Relaxed structures from a DFT study of Cd on B's site at the As core of the 90° Shockley partial in BAs (F-43m)

They can include metastable forms and reference structures, such as a clean host or a free molecule. Learned potentials proposed many of the starting structures, and made any amorphous part.

The defect in the dipole's cell (As288B287Cd, charge +1), relaxed in r2SCAN:
576
Lattice="16.5858 -16.6472 0.0114 18.557 16.6472 -0.0169 0 0 13.5337" pbc="T T T"
As 17.329 -14.202 0.036
B 19.243 -13.498 0.033
As 13.293 -11.421 0.021
As 19.149 -11.428 0.023
B 15.243 -10.73 0.022
B 21.066 -10.717 0.015
As 9.287 -8.658 0.011
As 21.028 -8.668 0.012
As 15.203 -8.646 0.018
B 17.158 -7.967 0.017
As 22.957 -5.96 0.001
As 17.171 -5.889 0.017
B 24.899 -5.34 0.006
B 7.259 -5.164 0.012
B 13.263 -5.166 0.013
B 19.13 -5.213 0.015
As 24.893 -3.328 0.003
As 30.612 -3.194 0.018
As 7.19 -3.072 0.008
As 13.341 -3.079 0.014
As 19.205 -3.138 0.019
B 21.168 -2.467 0.016
B 3.215 -2.427 0.033
B 15.352 -2.412 0.016
As 21.343 -0.385 0.032
As 32.309 -0.36 0.03
As 15.573 -0.336 0.029
B 23.321 0.258 0.045
B 17.556 0.351 0.017
As 23.763 2.336 0.011
As 17.801 2.425 0.016
As 29.993 2.417 0.024
As 6.491 2.487 0.013
As 12.071 2.552 0.025
B 19.793 3.114 0.016
B 31.941 3.142 0.013
B 14.006 3.177 0.012
As 14.084 5.23 0.008
As 19.9 5.193 0.011
B 16.026 5.904 0.009
B 21.884 5.871 0.013
B 27.857 5.873 -0.003
As 16.056 7.968 0.008
As 21.912 7.962 0.009
B 12.186 8.647 0.006
B 17.998 8.662 0.007
B 23.879 8.66 0.006
As 12.168 10.697 0.009
As 17.975 10.736 0.008
As 23.86 10.758 0.005
B 14.091 11.394 0.001
B 19.915 11.434 0.008
As 19.834 13.512 0.013
B 15.922 14.193 0.011
As 2.993 -0.335 0.08
B 30.327 0.327 0.057
B 1 0.357 0.056
B 6.742 0.393 0.086
B 11.608 0.569 0.298
B 9.952 0.563 0.996
As 9.328 2.54 1.533
As 10.304 -2.998 1.596
B 7.365 5.957 1.647
As 14.406 -14.202 1.722
B 16.335 -13.498 1.724
As 16.235 -11.424 1.716
As 22.038 -11.403 1.698
B 12.292 -10.717 1.711
B 18.17 -10.736 1.713
As 18.128 -8.665 1.709
As 23.927 -8.659 1.68
As 12.258 -8.628 1.703
B 8.295 -7.953 1.708
B 20.067 -7.981 1.705
B 25.874 -8.013 1.694
B 14.223 -7.944 1.711
As 25.86 -5.984 1.698
As 14.234 -5.857 1.711
As 20.073 -5.921 1.706
As 8.291 -5.829 1.699
B 22.015 -5.262 1.698
B 16.21 -5.188 1.712
B 27.763 -5.243 1.701
B 10.28 -5.117 1.655
As 22.066 -3.208 1.703
As 27.72 -3.161 1.702
As 4.242 -3.099 1.725
As 16.288 -3.108 1.717
B 24.004 -2.587 1.703
B 29.654 -2.518 1.707
B 6.2 -2.363 1.735
B 12.383 -2.35 1.689
B 18.271 -2.429 1.713
As 24.177 -0.553 1.708
As 29.419 -0.481 1.71
As 18.452 -0.351 1.721
Cd 26.834 0.143 1.697
B 20.43 0.336 1.713
B 14.694 0.365 1.734
B 33.232 0.357 1.713
As 14.906 2.443 1.706
As 20.745 2.405 1.706
As 3.639 2.454 1.718
As 26.915 2.594 1.701
B 16.868 3.126 1.708
B 22.793 3.066 1.704
B 28.948 3.142 1.701
B 5.521 3.19 1.695
B 11.183 3.299 1.687
As 16.973 5.201 1.701
As 22.87 5.161 1.7
As 28.892 5.218 1.696
As 11.207 5.306 1.691
B 24.871 5.835 1.698
B 13.145 5.934 1.694
B 18.935 5.89 1.701
As 13.157 7.977 1.693
As 18.97 7.97 1.699
As 24.883 7.959 1.695
B 15.09 8.661 1.696
B 20.929 8.662 1.699
As 15.065 10.721 1.695
As 20.911 10.749 1.7
B 16.99 11.425 1.697
B 22.865 11.46 1.699
As 16.907 13.498 1.698
B 18.826 14.204 1.701
As 18.615 16.298 1.711
As 12.73 -0.277 1.772
B 3.964 0.375 1.782
As 6.03 -0.266 1.875
As 9.849 -0.232 3.032
B 9.4 -2.296 3.297
B 8.354 3.27 3.255
As 8.331 5.293 3.318
As 17.328 -14.201 3.417
B 19.243 -13.495 3.416
As 13.294 -11.423 3.404
As 19.148 -11.428 3.405
B 15.244 -10.732 3.407
B 21.07 -10.73 3.397
As 9.285 -8.658 3.402
As 21.03 -8.675 3.395
As 15.204 -8.648 3.402
B 17.159 -7.968 3.401
B 22.963 -7.999 3.38
B 11.256 -7.934 3.391
As 22.956 -5.963 3.389
As 17.173 -5.891 3.401
As 11.258 -5.819 3.375
B 24.899 -5.343 3.392
B 13.252 -5.151 3.404
B 19.131 -5.212 3.399
B 7.309 -5.105 3.401
As 24.892 -3.33 3.402
As 30.614 -3.193 3.396
As 13.307 -3.056 3.414
As 19.208 -3.138 3.4
As 7.297 -2.969 3.398
B 21.169 -2.467 3.395
B 3.197 -2.431 3.409
B 15.334 -2.405 3.414
As 21.343 -0.386 3.388
As 32.313 -0.359 3.396
As 2.966 -0.338 3.429
B 23.319 0.256 3.369
B 30.332 0.327 3.362
B 0.986 0.358 3.413
B 11.791 0.396 3.449
B 17.543 0.352 3.43
As 23.763 2.335 3.395
As 17.801 2.426 3.402
As 29.993 2.417 3.382
As 12.034 2.484 3.376
As 6.47 2.553 3.401
B 25.873 3.046 3.424
B 13.983 3.141 3.394
B 19.794 3.116 3.395
B 31.941 3.14 3.393
As 14.071 5.21 3.385
As 19.903 5.196 3.391
As 25.854 5.158 3.427
B 16.019 5.891 3.39
B 21.889 5.877 3.388
B 27.857 5.872 3.394
B 10.255 5.961 3.375
As 10.25 7.986 3.381
As 16.05 7.961 3.386
As 21.92 7.972 3.387
B 12.187 8.653 3.374
B 17.993 8.656 3.389
B 23.894 8.679 3.385
As 12.169 10.701 3.372
As 17.97 10.733 3.388
As 23.888 10.79 3.385
B 14.093 11.396 3.388
B 19.909 11.43 3.389
As 19.824 13.508 3.39
B 15.924 14.194 3.386
B 26.778 -2.607 3.517
As 15.545 -0.329 3.454
B 6.923 0.559 3.697
As 26.403 -0.655 4.033
B 8.568 0.552 4.406
As 9.195 2.519 4.934
As 10.291 -2.997 5.046
As 24.16 -0.596 5.009
B 7.372 5.945 5.034
As 14.399 -14.208 5.107
B 16.332 -13.503 5.109
As 16.233 -11.427 5.101
As 22.036 -11.394 5.097
B 12.288 -10.736 5.095
B 18.17 -10.738 5.099
As 18.128 -8.666 5.094
As 23.932 -8.664 5.067
As 12.254 -8.64 5.085
B 8.291 -7.952 5.093
B 14.221 -7.952 5.092
B 20.067 -7.982 5.088
B 25.872 -8.004 5.084
As 25.869 -5.977 5.089
As 14.235 -5.864 5.09
As 20.074 -5.922 5.09
As 8.29 -5.833 5.09
B 22.014 -5.262 5.083
B 27.812 -5.337 5.1
B 16.213 -5.192 5.093
B 10.273 -5.117 5.071
As 27.798 -3.317 5.118
As 22.052 -3.215 5.091
As 4.221 -3.117 5.091
As 16.299 -3.113 5.096
B 23.982 -2.615 5.085
B 29.65 -2.505 5.085
B 6.16 -2.366 5.088
B 18.283 -2.428 5.095
B 12.336 -2.345 5.126
As 18.489 -0.352 5.103
As 29.5 -0.402 5.071
B 20.468 0.339 5.089
B 3.846 0.372 5.133
B 33.23 0.351 5.096
As 14.892 2.442 5.096
As 20.746 2.412 5.083
As 27.006 2.367 5.121
As 3.636 2.46 5.098
B 16.865 3.121 5.091
B 22.776 3.082 5.069
B 28.973 3.105 5.095
B 5.525 3.209 5.097
B 11.133 3.173 5.062
As 11.181 5.234 5.062
As 16.971 5.199 5.084
As 22.863 5.176 5.079
As 28.888 5.193 5.083
B 13.125 5.899 5.071
B 18.936 5.886 5.084
B 24.852 5.883 5.089
As 13.148 7.954 5.066
As 18.969 7.966 5.081
As 24.873 7.982 5.084
B 15.086 8.642 5.075
B 20.928 8.656 5.08
As 15.067 10.702 5.072
As 20.906 10.741 5.079
B 16.99 11.421 5.078
B 22.858 11.447 5.077
As 16.913 13.497 5.077
B 18.833 14.203 5.084
As 18.632 16.298 5.097
As 5.797 -0.284 5.179
As 12.499 -0.255 5.25
B 14.577 0.372 5.158
B 27.575 0.331 5.273
As 8.672 -0.263 6.412
B 9.139 -2.326 6.672
As 23.756 2.367 6.745
B 8.35 3.249 6.665
As 8.323 5.277 6.72
As 17.334 -14.202 6.803
B 19.247 -13.496 6.8
As 13.287 -11.436 6.79
As 19.153 -11.424 6.79
B 15.24 -10.735 6.793
B 21.071 -10.71 6.784
As 9.284 -8.668 6.785
As 15.201 -8.65 6.787
As 21.036 -8.657 6.78
B 11.256 -7.954 6.773
B 17.158 -7.966 6.786
B 22.973 -7.978 6.763
As 17.174 -5.887 6.787
As 22.977 -5.933 6.771
As 11.27 -5.845 6.756
B 24.922 -5.288 6.781
B 7.257 -5.162 6.78
B 13.261 -5.169 6.781
B 19.136 -5.206 6.784
As 24.95 -3.246 6.785
As 30.637 -3.212 6.766
As 7.189 -3.071 6.776
As 13.34 -3.08 6.783
As 19.214 -3.13 6.789
B 26.89 -2.622 6.803
B 21.181 -2.456 6.781
B 3.215 -2.427 6.798
B 15.352 -2.412 6.786
As 21.41 -0.38 6.757
As 32.327 -0.372 6.799
As 2.994 -0.335 6.845
As 15.581 -0.336 6.802
B 23.431 0.297 6.756
B 30.359 0.301 6.786
B 1.003 0.357 6.82
B 17.572 0.351 6.792
As 17.807 2.425 6.784
As 29.998 2.379 6.79
As 6.491 2.486 6.78
As 12.071 2.551 6.792
B 25.832 3.034 6.753
B 19.801 3.112 6.781
B 31.942 3.129 6.789
B 14.006 3.177 6.778
As 14.084 5.23 6.77
As 19.901 5.191 6.778
As 25.851 5.151 6.761
B 10.252 5.936 6.752
B 16.027 5.904 6.773
B 21.884 5.868 6.775
B 27.846 5.855 6.769
As 10.252 7.968 6.756
As 16.056 7.968 6.77
As 21.912 7.961 6.774
B 12.199 8.612 6.765
B 17.998 8.661 6.771
B 23.876 8.667 6.775
As 12.192 10.641 6.765
As 17.975 10.735 6.771
As 23.858 10.762 6.773
B 14.102 11.376 6.761
B 19.915 11.433 6.773
As 19.834 13.511 6.777
B 15.939 14.182 6.772
B 6.741 0.393 6.853
As 27.142 -0.61 6.973
B 11.607 0.568 7.065
B 9.951 0.562 7.763
As 9.328 2.538 8.299
As 23.93 -8.659 8.447
B 10.279 -5.117 8.421
As 10.303 -2.999 8.363
B 7.365 5.957 8.414
As 14.417 -14.209 8.489
B 16.342 -13.498 8.49
As 16.239 -11.423 8.482
As 22.04 -11.402 8.465
B 12.26 -10.776 8.478
B 18.175 -10.731 8.48
As 12.237 -8.662 8.47
As 18.136 -8.657 8.476
B 8.292 -7.953 8.475
B 14.21 -7.964 8.478
B 20.077 -7.965 8.472
B 25.872 -8.016 8.46
As 25.869 -5.987 8.465
As 14.227 -5.868 8.478
As 20.092 -5.899 8.473
As 8.29 -5.829 8.466
B 27.811 -5.37 8.468
B 16.208 -5.192 8.479
B 22.042 -5.224 8.465
As 27.818 -3.362 8.468
As 22.11 -3.156 8.47
As 4.239 -3.098 8.492
As 16.29 -3.109 8.484
B 29.701 -2.588 8.474
B 24.064 -2.499 8.469
B 6.198 -2.363 8.502
B 18.278 -2.428 8.48
B 12.383 -2.35 8.456
As 29.461 -0.556 8.482
As 18.497 -0.353 8.488
As 24.256 -0.422 8.473
As 12.731 -0.277 8.539
B 20.514 0.337 8.48
B 26.172 0.29 8.465
B 33.246 0.349 8.481
B 3.965 0.375 8.549
B 14.695 0.367 8.501
As 26.742 2.323 8.467
As 14.908 2.445 8.473
As 20.762 2.409 8.473
As 3.641 2.454 8.485
B 28.884 2.979 8.468
B 16.872 3.127 8.475
B 22.798 3.068 8.471
B 5.521 3.19 8.462
B 11.182 3.296 8.453
As 28.834 5.125 8.463
As 16.973 5.202 8.468
As 22.87 5.165 8.467
As 11.209 5.301 8.458
B 24.865 5.849 8.465
B 13.149 5.923 8.461
B 18.936 5.889 8.468
As 13.166 7.957 8.46
As 18.969 7.969 8.466
As 24.878 7.968 8.462
B 15.094 8.654 8.462
B 20.928 8.661 8.466
As 15.074 10.713 8.462
As 20.909 10.748 8.467
B 16.996 11.42 8.464
B 22.862 11.463 8.466
As 16.917 13.49 8.465
B 18.83 14.201 8.468
As 18.624 16.295 8.478
As 6.029 -0.266 8.642
As 9.848 -0.232 9.798
As 27.166 -0.607 9.945
B 8.354 3.268 10.021
B 22.974 -7.981 10.143
As 11.257 -5.824 10.139
B 26.893 -2.62 10.133
B 9.399 -2.295 10.063
As 30 2.378 10.15
As 12.034 2.483 10.143
As 8.332 5.291 10.084
B 10.255 5.955 10.141
As 10.254 7.979 10.146
B 12.201 8.617 10.15
As 12.194 10.645 10.15
As 17.333 -14.201 10.184
B 19.246 -13.492 10.183
As 13.289 -11.438 10.168
As 19.152 -11.424 10.171
B 15.241 -10.737 10.171
B 21.074 -10.723 10.163
As 9.283 -8.668 10.162
As 15.203 -8.653 10.167
As 21.038 -8.663 10.16
B 17.159 -7.967 10.166
B 11.251 -7.943 10.155
As 17.177 -5.889 10.165
As 22.978 -5.934 10.153
B 24.923 -5.288 10.151
B 13.25 -5.154 10.169
B 19.137 -5.205 10.164
B 7.308 -5.103 10.167
As 24.952 -3.243 10.153
As 30.639 -3.212 10.181
As 13.307 -3.057 10.179
As 19.218 -3.13 10.164
As 7.296 -2.968 10.164
B 21.184 -2.455 10.163
B 3.196 -2.431 10.178
B 15.334 -2.405 10.178
As 21.414 -0.38 10.195
As 32.335 -0.371 10.164
As 2.968 -0.339 10.197
As 15.553 -0.329 10.215
B 23.435 0.297 10.192
B 30.369 0.3 10.168
B 0.99 0.357 10.183
B 11.79 0.396 10.215
B 17.56 0.353 10.189
As 17.807 2.427 10.168
As 23.757 2.367 10.195
As 6.469 2.552 10.168
B 25.833 3.034 10.182
B 13.983 3.141 10.162
B 19.802 3.113 10.165
B 31.943 3.128 10.151
As 25.851 5.149 10.168
As 14.071 5.209 10.157
As 19.903 5.195 10.159
B 16.019 5.892 10.159
B 21.889 5.874 10.159
B 27.846 5.855 10.155
As 16.05 7.96 10.157
As 21.92 7.972 10.155
B 17.993 8.656 10.158
B 23.891 8.686 10.151
As 17.97 10.731 10.158
As 23.885 10.794 10.151
B 14.104 11.378 10.162
B 19.909 11.429 10.158
As 19.823 13.507 10.16
B 15.942 14.183 10.159
B 6.922 0.558 10.464
B 8.568 0.552 11.173
B 27.575 0.329 11.657
As 9.195 2.519 11.701
As 23.933 -8.663 11.83
As 12.254 -8.64 11.848
B 25.872 -8.003 11.841
As 25.869 -5.976 11.843
B 22.014 -5.262 11.847
B 27.812 -5.336 11.837
B 10.273 -5.117 11.835
As 27.799 -3.316 11.82
As 22.053 -3.215 11.85
As 10.291 -2.997 11.811
As 27.007 2.366 11.813
B 28.973 3.104 11.841
B 11.133 3.173 11.83
As 11.181 5.234 11.83
As 28.888 5.192 11.842
B 7.372 5.945 11.798
B 13.125 5.899 11.848
B 24.852 5.883 11.84
As 13.148 7.953 11.85
As 18.969 7.966 11.849
As 24.873 7.982 11.84
B 15.086 8.642 11.85
B 20.928 8.656 11.849
As 20.906 10.741 11.848
B 22.858 11.447 11.845
As 14.4 -14.208 11.872
B 16.333 -13.503 11.873
As 16.234 -11.427 11.865
As 22.036 -11.394 11.862
B 12.288 -10.735 11.856
B 18.17 -10.737 11.863
As 18.128 -8.666 11.858
B 8.291 -7.952 11.854
B 14.221 -7.952 11.856
B 20.067 -7.981 11.853
As 14.235 -5.864 11.854
As 20.074 -5.922 11.853
As 8.29 -5.833 11.853
B 16.214 -5.191 11.857
As 4.221 -3.117 11.86
As 16.299 -3.113 11.859
B 23.982 -2.614 11.855
B 29.651 -2.505 11.86
B 6.16 -2.366 11.855
B 18.284 -2.428 11.857
B 12.336 -2.345 11.891
As 24.162 -0.596 11.937
As 18.49 -0.352 11.865
As 29.501 -0.402 11.878
As 5.797 -0.285 11.947
B 20.469 0.34 11.865
B 3.846 0.372 11.901
B 14.576 0.372 11.919
B 33.233 0.351 11.872
As 14.892 2.442 11.862
As 20.747 2.412 11.862
As 3.636 2.461 11.865
B 16.865 3.122 11.856
B 22.777 3.082 11.871
B 5.525 3.209 11.863
As 16.971 5.199 11.852
As 22.863 5.176 11.855
B 18.936 5.886 11.851
As 15.067 10.702 11.852
B 16.99 11.421 11.852
As 16.913 13.497 11.856
B 18.833 14.203 11.857
As 18.634 16.298 11.867
As 12.499 -0.255 12.013
As 26.405 -0.654 12.899
As 8.672 -0.263 13.179
B 26.779 -2.605 13.42
B 9.14 -2.327 13.439
B 8.35 3.251 13.432
B 22.962 -7.996 13.526
B 11.261 -7.945 13.537
As 11.272 -5.84 13.52
B 25.873 3.046 13.511
As 25.854 5.159 13.502
As 8.323 5.28 13.486
B 10.252 5.942 13.518
As 10.249 7.976 13.521
